DFT-r2SCAN predicts that tetragonal RuTa3 [P4/mmm, no. 123] has a calculated band gap Eg of 0.00 eV.